Computed values

AgBi2 (space group R-3m) by r2SCAN+rVV10 => computed band gap 0.00 eV; vs measured: AgBi2 (phase not stated): band gap 0 eV (a metal, no gap)